Computed values

## reaction Ti(N(CH3)2)2Cl2* + H* → Ti(N(CH3)2)2Cl* + HCl* on Al-terminated Al3Ti(110)
rev-vdW-DF2 results
remark: this method puts whole depositions too far uphill
reaction energy (each species adsorbed separately): 1.48 eV

## the reaction Al(acac)I* → Al(acac)* + I* on Al/Sc-terminated Al3Sc(111), acac: acetylacetonate
rev-vdW-DF2 results
remark: this method puts whole depositions too far uphill
reaction energy (each species adsorbed separately): 0.14 eV

## SiHF2(ads) → SiHF(ads) + F(ads) on Ni-terminated δ-Ni2Si(100) (axes b < a < c)
r²SCAN+rVV10//rev-vdW-DF2 results
remark: not checked against measurements
reaction energy (each species adsorbed separately): 0.72 eV

## Co (0001), bare, reaction MoO2Cl2 → MoO2Cl* + Cl* at a full inhibitor layer of acetylacetone (enol) (bound by Hacac → C5H7O2* + ½ H2; 2.7 per nm²), surface cell area 1.47 nm²
r²SCAN+rVV10 results
remark: not checked against measurements
reaction energy (from the separated reactants to the adsorbed products): -0.56 eV

## elementary step *BF → *B + *F on Ir(211)
rev-vdW-DF2 results
remark: not checked against measurements
reaction energy (each species adsorbed separately): 0.95 eV

## CH(a) + O(a) → OH(a) + C(a) step at the tungsten (110) surface
optB88-vdW//rev-vdW-DF2 results
remark: not checked against measurements
reaction energy (each species adsorbed separately): 1.44 eV

## loss of one H atom from adsorbed MoO(OH)I2 to the Mo(111) surface, leaving MoO2I2* and H*
RPBE//rev-vdW-DF2 results
remark: this method puts whole depositions too far uphill; a bond is so stretched that an adsorbate may be little more than its pieces
reaction energy (each species adsorbed separately): -0.67 eV

## the reaction CH3C(C)OH* → CH3C(C)O* + H* on Ru(0001)
r²SCAN+rVV10//rev-vdW-DF2 results
remark: not checked against measurements
reaction energy (each species adsorbed separately): -0.28 eV

## reaction Ni(CH3CH(CH3)NCHCHNC(CH3)CH3)(iPr-dad)* → Ni(iPr-dad)* + CH3CH(CH3)NCHCHNC(CH3)CH3* on Ni/Si-terminated NiSi(111), iPr-dad: 1,4-diisopropyl-1,4-diazabutadiene
rev-vdW-DF2 results
remark: this method puts whole depositions too far uphill; the surface itself rearranges
reaction energy (each species adsorbed separately): -1.55 eV

## elementary step PF2* + * → PF* + F* on CoSi2(111) with Si termination
rev-vdW-DF2 results
remark: not checked against measurements
reaction energy (each species adsorbed separately): -0.65 eV

## bare (100) face of TiN, reaction MoOCl4 → MoOCl3* + Cl* at a full inhibitor layer of pyridine (bound by pyridine → C5H4N* + ½ H2; 4.5 per nm²), less one molecule per cell,, surface cell area 1.78 nm²
r²SCAN+rVV10 results
remark: not checked against measurements
reaction energy (from the separated reactants to the adsorbed products): -2.74 eV

## amorphous TiO2 with 4.1 OH per 100 Å² of surface, reaction [C2H5O]* + MoO2Cl2 → Cl* + [C2H5O]MoO2Cl at a full inhibitor layer of ethanol (bound by EtOH + OH* → C2H5O* + H2O; 4.1 per nm²), surface cell area 1.46 nm²
r²SCAN+rVV10 results
remark: not checked against measurements; one patch of a glass that a learned potential made
reaction energy (from the separated reactants to the separated products): 0.00 eV

## reaction HBr* → Br* + H* on Si-terminated ZrSi2(021) (axes c < a < b)
rev-vdW-DF2 results
remark: not checked against measurements
reaction energy (each species adsorbed separately): -2.02 eV

## hydrogen-passivated silicon (001) 2×1 surface having SB steps with rebonded edge atoms, reaction BH3(g) + H* → BH2* + H2(g) (exchange with a surface group; the two bonds swap partners) at a surface Si atom that is rebonded to a step, 4.73 nm² supercell
r²SCAN+rVV10 results
remark: not checked against measurements; other bonds change too
reaction energy (from the separated reactants to the separated products): -0.75 eV
reaction energy (from the separated reactants to the adsorbed products, before desorption): -0.79 eV
desorption energy of the gaseous product: 0.04 eV

## amorphous WO3 surface bearing 4.1 OH groups per square nanometer, a model of the native oxide on W metal, reaction O-H* + MoO2(acac)2 → O-MoO2(acac)* + Hacac (MoO2(acac)2 = bis(acetylacetonato)dioxomolybdenum), surface cell area 1.46 nm²
rev-vdW-DF2//r²SCAN+rVV10 results
remark: not checked against measurements; one patch of a glass that a learned potential made
reaction energy (from the separated reactants to the separated products): -0.76 eV

## Mo(NH3)(CO)3* → Mo(NH2)(CO)3* + H* on the Mo/N-terminated β-Mo2N(001) surface
optB88-vdW//rev-vdW-DF2 results
remark: this method puts whole depositions too far uphill
reaction energy (each species adsorbed separately): -0.25 eV

## decomposition of adsorbed CH3C to adsorbed CH3 and adsorbed atomic carbon on Al/Ir-terminated IrAl(110)
r²SCAN+rVV10//rev-vdW-DF2 results
remark: not checked against measurements
reaction energy (each species adsorbed separately): 1.20 eV

## the reaction Si2H6* → SiH3SiH2* + H* on Si-terminated NiSi2(111)
optB88-vdW//rev-vdW-DF2 results
remark: not checked against measurements
reaction energy (each species adsorbed separately): -0.74 eV

## methylated a-SiO2 representing SiOCH, with surface densities of 2.8 nm⁻² for Si-CH3 and 1.4 nm⁻² for OH, reaction OH* + EtOH → OEt* + H2O (EtOH = ethanol), surface cell area 1.45 nm²
ωB97M-V//r²SCAN+rVV10 with a CCSD(T) cluster correction results
remark: not checked against measurements; one patch of a glass that a learned potential made; the slab may have a lower form
reaction energy (from the separated reactants to the adsorbed products): -0.54 eV
reaction energy (from the separated reactants to the separated products): -0.23 eV
desorption energy of the gaseous product: 0.31 eV

## H-covered Si(001)-2×1, with one Ge atom just under the site, reaction SiH2(g) + H* → SiH3* (insertion in a surface bond) at a surface Si atom, 2.36 nm² cell
r²SCAN+rVV10 results
remark: not checked against measurements; a structure isn't fully relaxed
reaction energy (from the separated reactants to the product): -2.98 eV

## SiH2CH2CHCH2(a) → CH2CHCH2(a) + SiH2(a), CoSi(100), Co/Si termination
RPBE//rev-vdW-DF2 results
remark: not checked against measurements
reaction energy (each species adsorbed separately): 0.32 eV

## Si22C22O33H66 model of organosilicate glass (SiCOH) with a methyl-to-silicon ratio of 1, reaction Si-CH3 + NH3 → Si-NH2 + CH4 of one molecule with one Si-CH3 bond, lowest obtained in a survey of bonds of the same type
r²SCAN+rVV10 results
remark: this method missed its lab check on reaction energies; the glass is a bond-switching model
reaction energy (from the free gas and the empty glass, with the by-product removed to the gas, negative if favourable): -0.80 eV

## the reaction NH3* → NH2* + H* on Si-terminated hexagonal MoSi2(10-11)
r²SCAN+rVV10//rev-vdW-DF2 results
remark: not checked against measurements
reaction energy (each species adsorbed separately): -0.86 eV

## fluorinated α-Al2O3(0001), θ(F) = 15.3 nm⁻², ligand transfer F* + SiHCl(CH3)2 → Cl* + SiHF(CH3)2, which hands Cl to a top Al atom (originally bonded to 3 O and 3 F), 1.37 nm² supercell
RPBE//r²SCAN+rVV10 results
remark: not checked against measurements; a surface atom is also pulled from its site
reaction energy (from the separated reactants to the adsorbed products, before desorption): 1.51 eV

## the reaction CH4* → CH3* + H* on Hf/N-terminated HfN(100)
rev-vdW-DF2 results
remark: not checked against measurements; the program warned about an electronic state
reaction energy (each species adsorbed separately): -0.18 eV

## a-SiCN:H with 21 at.% H (modeled as Si46N32C26H28), reaction Si-C + HF → Si-F + H-C of one molecule with one Si-C bond, at one bond of length 1.96 Å chosen for a low saddle-point energy, nearest neighbours 1 N and 3 C for the attacked Si and 4 Si for the leaving C (at 85°, 110° and 132° relative to the bond)
PBE0-D3(BJ) on r²SCAN+rVV10 geometries results
remark: the same calculation in r2SCAN+rVV10 missed its lab check on reaction energies; the glass is a bond-switching model; this glass's gap and easiest reactions may be those of defects
reaction energy (from the free gas and the empty glass, negative if favourable): -1.01 eV

## AlCl3I(ads) → AlCl2I(ads) + Cl(ads) on Al-terminated θ-phase CuAl2(001)
rev-vdW-DF2 results
remark: this method puts whole depositions too far uphill
reaction energy (each species adsorbed separately): -0.13 eV

## reaction HCl* → Cl* + H* on Al/Ni-terminated NiAl(110) precovered with 8.5 Cl per nm², supercell area of 0.94 nm²
RPBE//rev-vdW-DF2 results
remark: not checked against measurements
reaction energy (each species adsorbed separately): 0.87 eV

## a-SiCN:H with 39 at.% H (modeled as Si36N22C28H54), reaction Si-N + NH3 → Si-NH2 + H-N of one molecule with one Si-N bond, mean value for 3 representative bonds
rev-vdW-DF2 on r²SCAN+rVV10 geometries results
remark: the same calculation in r2SCAN+rVV10 missed its lab check on reaction energies; the glass is a bond-switching model; at some sites the attacked bond doesn't fully break
reaction energy (from the free gas and the empty glass, negative if favourable): 1.12 eV

## loss of one O atom from adsorbed RhO(CH2CHCH2) to the Rh(211) surface, leaving Rh(CH2CHCH2)* and O*
r²SCAN+rVV10//rev-vdW-DF2 results
remark: this method puts whole depositions too far uphill; the slab's lower magnetic state isn't used
reaction energy (each species adsorbed separately): -0.03 eV

## amorphous Ta2O5 with 4.7 OH per nm², reaction O-H* + MoCl5 → O-MoCl4* + HCl at a full inhibitor layer of ethanol (bound by EtOH + OH* → C2H5O* + H2O; 4.7 per nm²), less one molecule per cell,, 1.27 nm² cell
HSE06-D3(BJ)//r²SCAN+rVV10 results
remark: not checked against measurements; a surface atom is drawn up, over an unknown barrier; one patch of a glass that a learned potential made; the slab has a lower form
reaction energy (from the separated reactants to the adsorbed products): -1.69 eV
reaction energy (from the separated reactants to the separated products): -1.40 eV

## Al(CH3)F* → Al(CH3)* + F* step on the Al-terminated γ-TiAl(110) slab
optB88-vdW//rev-vdW-DF2 results
remark: this method puts whole depositions too far uphill
reaction energy (each species adsorbed separately): 0.31 eV